Calculated properties

gaseous PtO(CH3)2(CO) | r²SCAN-D4//ωB97X-D3(BJ) | energy of the triplet relative to the singlet 69.7 kJ/mol